Computed values

We ran r²SCAN on Ir–Ti–Zr glass (39 at.% Ir, 33 at.% Ti and 28 at.% Zr) (remark: a learned potential made the glass; this method failed its lab check) and found that its total thermal conductivity (600 K) is 8.27 W/(m K).
When Ni–Ir–Ta glass (52 at.% Ni, 39 at.% Ir and 9 at.% Ta) is calculated with r²SCAN (remark: a learned potential made the glass; some cells are partly ordered; this method failed its lab check), the total thermal conductivity (600 K) is 15.4 W/(m K).